r²SCAN+rVV10 run on AgNi2VS4 (P-42m), +2.4% uniaxial strain along [110], other dimensions held finished: magnetic moment = 0.25 μB/atom
r2SCAN run on C15 Ni2Y, on the lattice of CmNi2 finished: magnetic moment = 0.00 μB/atom
MVS run on CoNiZnSn (I-4m2), on the lattice of CoNiZnGe finished: magnetic moment = 0.00 μB/atom
PBEsol run on AuPtRuV (Pmmm, no. 47), +3% biaxial strain in the (100) plane, other dimensions held finished: magnetic moment = 0.10 μB/atom